First-principles data

DFT-PBEsol gives a two-dimensional crystal of NbSe2 a work function of 5.6 eV.
PBE+D3(BJ) predicts that MgAl2SnO6 in P-3m1 (-3% biaxial strain in the (0001) plane, other dimensions held) (remark: doubtful: the gap is so narrow that the bands may be inverted) has a hole mass (harmonic mean over directions) of 0.995 m_e.